a free-standing (011) film of 8 cation layers cut from polar orthorhombic (Pca21) Hf0.5Zr0.5O2, polar axis c, Hf and Zr in alternate planes, with 3 NH3 taken up on each face per 37 Å² cell by r²SCAN+rVV10 (remark: not checked against measurements) → out-of-plane distance between metal-ion layers 7 and 8, numbered from the positively poled face 1.683 Å
a free-standing (101) film of 8 cation layers cut from polar orthorhombic (Pca21) HfO2, polar axis c, with 1 × (F⁻ added on the positive face and H⁺ added on the negative face) per 36 Å² cell by r²SCAN+rVV10 (remark: not checked against measurements) → out-of-plane distance between metal-ion layers 7 and 8, numbered from the positively poled face 1.615 Å
Pca2_1 ZrO2 (101) slab in vacuum (8 cation layers), c is the polar axis, 1 O per 37 Å² exchanged for F on each surface (2 F per O), faces assigned from the as-cleaved polarization by r²SCAN+rVV10 (remark: not checked against measurements; the film left that phase as it relaxed, and what it became depends on the search) → out-of-plane distance between metal-ion layers 7 and 8, numbered from the positively poled face 1.499 Å